Simulation summary

1. amorphous In-Zn-O with In:Zn = 5:1, In atom (bonded to 5 O; to 6 O without the defect; 3.64 Å from the defect) at interstitial H (charge -1; as a hydroxyl; nearest metals In at 2.6 Å, In at 2.7 Å, In at 2.7 Å, In at 3.0 Å and In at 3.1 Å): DFT (r2SCAN) (remark: not checked against measurements; a learned potential made the glass; it may ionize in a larger cell; metals trap two of the electrons, and in HSE06 such forms are almost never as stable as charge +1; includes a lasting rearrangement of the glass; without the cell's charged background, about 0.2 eV higher per unit of positive charge; with the core hole its sign may differ) initial-state In 1s binding energy relative to the average for indium in the defect-free film 0.42 eV, In 1s binding energy shift in the initial-state approximation, relative to the same atom without the defect 0.31 eV
2. amorphous InGaZnO₄, In atom (with a share of the trapped electrons; neighbours O at 2.16, 2.18, 2.43 and 2.59 Å; nearest metal Ga at 2.75 Å; 1.73 Å from the defect) at an O vacancy with one H 4.0 Å away (charge -1; as H on metal; the missing O was bonded to 1 In, 1 Ga and 1 Zn; the metals nearest to the vacant site are Ga at 1.4 Å, In at 1.7 Å, Zn at 2.2 Å, Zn at 3.3 Å and In at 3.5 Å): DFT (r2SCAN) (remark: not checked against measurements; a learned potential made the glass; metals trap two of the electrons, and in HSE06 such forms are almost never as stable as charge +1; without the cell's charged background, about 0.2 eV higher per unit of positive charge; with the core hole its sign may differ) initial-state In 1s binding energy relative to the average for indium in the defect-free film 0.41 eV, In 1s binding energy shift in the initial-state approximation, relative to the same atom without the defect 0.26 eV
3. amorphous In-Ga-Zn-O (In:Ga:Zn = 5:1:3), In atom (bonded to 5 O; 3.78 Å from the defect) at an O vacancy with one H 3.7 Å away (charge +1; as H on metal; the missing O was bonded to 3 In and 1 Zn; the metals nearest to the vacant site are Zn at 1.6 Å, In at 2.1 Å, In at 2.6 Å, Zn at 3.0 Å and In at 3.0 Å): DFT (r2SCAN) (remark: not checked against measurements; a learned potential made the glass; without the cell's charged background, about 0.2 eV higher per unit of positive charge; with the core hole its sign may differ) initial-state In 1s binding energy relative to the average for indium in the defect-free film 0.16 eV, In 1s binding energy shift in the initial-state approximation, relative to the same atom without the defect 0.53 eV
4. amorphous In-Ga-Zn-O (In:Ga:Zn = 3:1:1), In atom (with a share of the trapped electrons; neighbours O at 2.14, 2.15, 2.16 and 2.25 Å; nearest metal Zn at 2.55 Å; 2.93 Å from the defect) at interstitial H (charge -1; as a hydroxyl; nearest metals Ga at 2.5 Å, In at 2.7 Å, Ga at 2.7 Å, In at 2.9 Å and Ga at 3.1 Å): DFT (r2SCAN) (remark: not checked against measurements; a learned potential made the glass; it may ionize in a larger cell; metals trap two of the electrons, and in HSE06 such forms are almost never as stable as charge +1; includes a lasting rearrangement of the glass; without the cell's charged background, about 0.2 eV higher per unit of positive charge; with the core hole its sign may differ) initial-state In 1s binding energy relative to the average for indium in the defect-free film 0.10 eV, In 1s binding energy shift in the initial-state approximation, relative to the same atom without the defect 0.31 eV
5. amorphous In₂O₃, In atom (bonded to 5 O; to 6 O without the defect; 2.46 Å from the defect) at an O vacancy holding one H (charge +1; as H on metal; the missing O was bonded to 4 In; nearest metals In at 2.3 Å, In at 2.4 Å, In at 2.5 Å, In at 2.5 Å and In at 3.0 Å): DFT (r2SCAN) (remark: not checked against measurements; a learned potential made the glass; without the cell's charged background, about 0.2 eV higher per unit of positive charge; with the core hole its sign may differ) initial-state In 1s binding energy relative to the average for indium in the defect-free film 0.00 eV, In 1s binding energy shift in the initial-state approximation, relative to the same atom without the defect 0.49 eV
6. amorphous In-Ga-Zn-O (In:Ga:Zn = 2:1:3), In atom (bonded to 5 O; to 6 O without the defect; 2.50 Å from the defect) at an O vacancy (charge 0; the missing O was bonded to 2 In and 2 Zn; nearest metals Zn at 1.4 Å, In at 1.8 Å, Zn at 1.9 Å, In at 2.5 Å and In at 3.5 Å): DFT (r2SCAN) (remark: not checked against measurements; a learned potential made the glass; with the core hole its sign may differ) initial-state In 1s binding energy relative to the average for indium in the defect-free film 0.03 eV, In 1s binding energy shift in the initial-state approximation, relative to the same atom without the defect 0.14 eV
7. amorphous In-Zn-O with In:Zn = 1:1, In atom (bonded to 5 O; 3.92 Å from the defect) at an O vacancy with one H 2.2 Å away (charge -1; as H on metal; the missing O was bonded to 2 In and 1 Zn; the metals nearest to the vacant site are In at 1.6 Å, In at 1.8 Å, Zn at 2.3 Å, In at 3.2 Å and In at 3.3 Å): DFT (r2SCAN) (remark: not checked against measurements; a learned potential made the glass; the structure isn't a minimum in HSE06; it may ionize in a larger cell; metals trap two of the electrons, and in HSE06 such forms are almost never as stable as charge +1; without the cell's charged background, about 0.2 eV higher per unit of positive charge; with the core hole its sign may differ) initial-state In 1s binding energy relative to the average for indium in the defect-free film -0.20 eV, In 1s binding energy shift in the initial-state approximation, relative to the same atom without the defect 0.04 eV
8. amorphous In-Ga-Zn-O (In:Ga:Zn = 2:1:1), In atom (neighbours O at 2.17, 2.19, 2.20, 2.24 and 2.26 Å; H at 1.87 Å; nearest metal Ga at 3.15 Å; 1.87 Å from the defect) at an O vacancy with one H 2.2 Å away (charge -1; as H on metal; the missing O was bonded to 1 In and 2 Ga; the metals nearest to the vacant site are Ga at 1.0 Å, Ga at 1.8 Å, In at 2.7 Å, In at 3.0 Å and Zn at 3.4 Å): DFT (r2SCAN) (remark: not checked against measurements; a learned potential made the glass; metals trap two of the electrons, and in HSE06 such forms are almost never as stable as charge +1; without the cell's charged background, about 0.2 eV higher per unit of positive charge; with the core hole its sign may differ) initial-state In 1s binding energy relative to the average for indium in the defect-free film 0.10 eV, In 1s binding energy shift in the initial-state approximation, relative to the same atom without the defect -0.34 eV
9. amorphous In-Ga-O with In:Ga = 2:1, In atom (bonded to 6 O; 3.92 Å from the defect) at an O vacancy (charge 0; the missing O was bonded to 2 In and 1 Ga; nearest metals Ga at 1.6 Å, In at 1.9 Å, In at 2.6 Å, Ga at 3.1 Å and In at 3.6 Å): DFT (r2SCAN) (remark: not checked against measurements; a learned potential made the glass; with the core hole its sign may differ) initial-state In 1s binding energy relative to the average for indium in the defect-free film -0.23 eV, In 1s binding energy shift in the initial-state approximation, relative to the same atom without the defect 0.00 eV
10. amorphous In-Ga-Zn-O (In:Ga:Zn = 3:2:1), In atom (bonded to 6 O; 3.54 Å from the defect) at an O vacancy holding one H (charge -1; as H on metal; the missing O was bonded to 1 In, 1 Ga and 1 Zn; nearest metals In at 1.9 Å, Ga at 2.0 Å, Zn at 2.4 Å, In at 2.5 Å and Ga at 3.0 Å): DFT (r2SCAN) (remark: not checked against measurements; a learned potential made the glass; it may ionize in a larger cell; metals trap two of the electrons, and in HSE06 such forms are almost never as stable as charge +1; includes a lasting rearrangement of the glass; without the cell's charged background, about 0.2 eV higher per unit of positive charge; with the core hole its sign may differ) initial-state In 1s binding energy relative to the average for indium in the defect-free film -0.10 eV, In 1s binding energy shift in the initial-state approximation, relative to the same atom without the defect -0.12 eV
11. amorphous In-Zn-O with In:Zn = 2:1, In atom (bonded to 5 O; 2.64 Å from the defect) at interstitial H (charge +1; as a hydroxyl; nearest metals In at 2.6 Å, In at 2.6 Å, In at 2.7 Å, Zn at 2.8 Å and Zn at 2.9 Å): DFT (r2SCAN) (remark: not checked against measurements; a learned potential made the glass; without the cell's charged background, about 0.2 eV higher per unit of positive charge; with the core hole its sign may differ) initial-state In 1s binding energy relative to the average for indium in the defect-free film 0.20 eV, In 1s binding energy shift in the initial-state approximation, relative to the same atom without the defect 0.43 eV
12. amorphous In-Ga-Zn oxide (In:Ga:Zn = 10:1:1), In atom (bonded to 6 O; 2.60 Å from the defect) at an O vacancy holding two H (charge +2; as one H on metal and a hydroxyl; the missing O was bonded to 2 In and 1 Ga; nearest metals Ga at 1.8 Å, In at 2.0 Å, In at 2.3 Å, In at 3.2 Å and In at 3.5 Å): DFT (r2SCAN) (remark: not checked against measurements; a learned potential made the glass; without the cell's charged background, about 0.2 eV higher per unit of positive charge; with the core hole its sign may differ) initial-state In 1s binding energy relative to the average for indium in the defect-free film -0.22 eV, In 1s binding energy shift in the initial-state approximation, relative to the same atom without the defect 0.23 eV
13. amorphous In-Ga-O with In:Ga = 1:1, In atom (neighbours O at 2.05, 2.10, 2.18, 2.25 and 2.30 Å; nearest metal Ga at 3.29 Å; 3.49 Å from the defect) at an O vacancy (charge +2; the missing O was bonded to 3 Ga; nearest metals Ga at 2.2 Å, Ga at 2.2 Å, Ga at 2.8 Å, Ga at 2.9 Å and Ga at 3.5 Å): DFT (r2SCAN) (remark: not checked against measurements; a learned potential made the glass; without the cell's charged background, about 0.2 eV higher per unit of positive charge; with the core hole its sign may differ) initial-state In 1s binding energy relative to the average for indium in the defect-free film 0.51 eV, In 1s binding energy shift in the initial-state approximation, relative to the same atom without the defect 0.35 eV
14. amorphous In-Ga oxide (In:Ga = 3:1), In atom (bonded to 5 O; 3.91 Å from the defect) at an O vacancy holding two H (charge 0; as two H on metals; the missing O was bonded to 3 In and 1 Ga; nearest metals In at 2.1 Å, Ga at 2.2 Å, In at 2.3 Å, In at 2.4 Å and In at 3.3 Å): DFT (r2SCAN) (remark: not checked against measurements; a learned potential made the glass; with the core hole its sign may differ) initial-state In 1s binding energy relative to the average for indium in the defect-free film -0.40 eV, In 1s binding energy shift in the initial-state approximation, relative to the same atom without the defect -0.01 eV
15. amorphous In-Zn-O with In:Zn = 1:3, In atom (bonded to 4 O; 3.70 Å from the defect) at an O vacancy (charge +2; the missing O was bonded to 4 Zn; nearest metals Zn at 1.9 Å, Zn at 2.1 Å, Zn at 2.4 Å, Zn at 2.9 Å and Zn at 2.9 Å): DFT (r2SCAN) (remark: not checked against measurements; a learned potential made the glass; without the cell's charged background, about 0.2 eV higher per unit of positive charge; with the core hole its sign may differ) initial-state In 1s binding energy relative to the average for indium in the defect-free film 0.52 eV, In 1s binding energy shift in the initial-state approximation, relative to the same atom without the defect 0.05 eV
16. amorphous In-Ga-Zn oxide (In:Ga:Zn = 2:1:2), In atom (bonded to 5 O; 2.78 Å from the defect) at an O vacancy holding one H (charge +1; as H on metal; the missing O was bonded to 1 In and 3 Zn; nearest metals Zn at 1.9 Å, Zn at 2.3 Å, Zn at 2.5 Å, In at 2.8 Å and Zn at 3.8 Å): DFT (r2SCAN) (remark: not checked against measurements; a learned potential made the glass; without the cell's charged background, about 0.2 eV higher per unit of positive charge; with the core hole its sign may differ) initial-state In 1s binding energy relative to the average for indium in the defect-free film 0.57 eV, In 1s binding energy shift in the initial-state approximation, relative to the same atom without the defect 0.11 eV
17. amorphous In-Ga-Zn oxide (In:Ga:Zn = 2:3:1), In atom (bonded to 5 O; 3.33 Å from the defect) at an O vacancy (charge 0; the missing O was bonded to 1 In and 2 Ga; nearest metals In at 1.3 Å, Ga at 1.8 Å, Ga at 2.4 Å, In at 3.3 Å and Zn at 3.5 Å): DFT (r2SCAN) (remark: not checked against measurements; a learned potential made the glass; with the core hole its sign may differ) initial-state In 1s binding energy relative to the average for indium in the defect-free film 0.11 eV, In 1s binding energy shift in the initial-state approximation, relative to the same atom without the defect 0.09 eV
18. amorphous In-Zn oxide (In:Zn = 1:5), In atom (bonded to 6 O; 2.76 Å from the defect) at interstitial H (charge +1; as a hydroxyl; nearest metals Zn at 2.2 Å, Zn at 2.4 Å, Zn at 2.6 Å, Zn at 2.7 Å and In at 2.8 Å): DFT (r2SCAN) (remark: not checked against measurements; a learned potential made the glass; without the cell's charged background, about 0.2 eV higher per unit of positive charge; with the core hole its sign may differ) initial-state In 1s binding energy relative to the average for indium in the defect-free film -0.24 eV, In 1s binding energy shift in the initial-state approximation, relative to the same atom without the defect -0.12 eV
19. amorphous In-Ga-Zn oxide (In:Ga:Zn = 5:1:6), In atom (bonded to 6 O; 3.72 Å from the defect) at an O vacancy (charge +2; the missing O was bonded to 1 In and 3 Zn; nearest metals Zn at 2.2 Å, In at 2.3 Å, Zn at 2.3 Å, Zn at 2.9 Å and Zn at 3.7 Å): DFT (r2SCAN) (remark: not checked against measurements; a learned potential made the glass; includes a lasting rearrangement of the glass; without the cell's charged background, about 0.2 eV higher per unit of positive charge; with the core hole its sign may differ) initial-state In 1s binding energy relative to the average for indium in the defect-free film 0.19 eV, In 1s binding energy shift in the initial-state approximation, relative to the same atom without the defect 0.17 eV
20. amorphous In-Ga-Zn oxide (In:Ga:Zn = 4:1:1), In atom (with a share of the trapped electrons; neighbours O at 2.01, 2.16 and 2.19 Å; nearest metal In at 2.74 Å; 4.03 Å from the defect) at interstitial H (charge -1; as a hydroxyl; nearest metals In at 2.6 Å, In at 2.7 Å, In at 2.7 Å, In at 3.0 Å and In at 3.1 Å): DFT (r2SCAN) (remark: not checked against measurements; a learned potential made the glass; it may ionize in a larger cell; metals trap two of the electrons, and in HSE06 such forms are almost never as stable as charge +1; without the cell's charged background, about 0.2 eV higher per unit of positive charge; with the core hole its sign may differ) initial-state In 1s binding energy relative to the average for indium in the defect-free film 0.01 eV, In 1s binding energy shift in the initial-state approximation, relative to the same atom without the defect 0.14 eV
21. amorphous In-Ga-Zn-O (In:Ga:Zn = 1:2:1), In atom (bonded to 5 O; to 6 O without the defect; 2.50 Å from the defect) at an O vacancy with two H 2.2 and 4.7 Å away (charge +2; as one H on metal and a hydroxyl; the missing O was bonded to 2 In, 1 Ga and 1 Zn; the metals nearest to the vacant site are Zn at 2.0 Å, Ga at 2.1 Å, In at 2.5 Å, In at 2.9 Å and Ga at 3.2 Å): DFT (r2SCAN) (remark: not checked against measurements; a learned potential made the glass; without the cell's charged background, about 0.2 eV higher per unit of positive charge; with the core hole its sign may differ) initial-state In 1s binding energy relative to the average for indium in the defect-free film 0.53 eV, In 1s binding energy shift in the initial-state approximation, relative to the same atom without the defect 0.47 eV
22. amorphous In-Ga-O with In:Ga = 1:5, In atom (with a share of the trapped electrons; neighbours O at 2.07, 2.18, 2.23 and 2.50 Å; nearest metal Ga at 2.60 Å; 3.67 Å from the defect) at interstitial H (charge -1; as a hydroxyl; nearest metals Ga at 2.6 Å, In at 2.7 Å, Ga at 2.8 Å, Ga at 2.9 Å and Ga at 3.2 Å): DFT (r2SCAN) (remark: not checked against measurements; a learned potential made the glass; metals trap two of the electrons, and in HSE06 such forms are almost never as stable as charge +1; includes a lasting rearrangement of the glass; without the cell's charged background, about 0.2 eV higher per unit of positive charge; with the core hole its sign may differ) initial-state In 1s binding energy relative to the average for indium in the defect-free film 0.07 eV, In 1s binding energy shift in the initial-state approximation, relative to the same atom without the defect 0.11 eV
23. amorphous In-Ga-O with In:Ga = 1:2, In atom (bonded to 4 O and 1 H; to 5 O without the defect; 1.95 Å from the defect) at an O vacancy holding one H (charge +1; as H on metal; the missing O was bonded to 1 In and 2 Ga; nearest metals Ga at 1.7 Å, In at 2.2 Å, Ga at 2.4 Å, In at 3.2 Å and Ga at 3.6 Å): DFT (r2SCAN) (remark: not checked against measurements; a learned potential made the glass; without the cell's charged background, about 0.2 eV higher per unit of positive charge; with the core hole its sign may differ) initial-state In 1s binding energy relative to the average for indium in the defect-free film 0.74 eV, In 1s binding energy shift in the initial-state approximation, relative to the same atom without the defect 0.50 eV
24. amorphous In-Zn-O with In:Zn = 1:2, In atom (bonded to 5 O; 2.54 Å from the defect) at an O vacancy holding two H (charge +2; as one H on metal and a hydroxyl; the missing O was bonded to 1 In and 3 Zn; nearest metals Zn at 1.9 Å, Zn at 2.0 Å, In at 2.2 Å, Zn at 2.2 Å and Zn at 2.8 Å): DFT (r2SCAN) (remark: not checked against measurements; a learned potential made the glass; without the cell's charged background, about 0.2 eV higher per unit of positive charge; with the core hole its sign may differ) initial-state In 1s binding energy relative to the average for indium in the defect-free film 0.37 eV, In 1s binding energy shift in the initial-state approximation, relative to the same atom without the defect 0.30 eV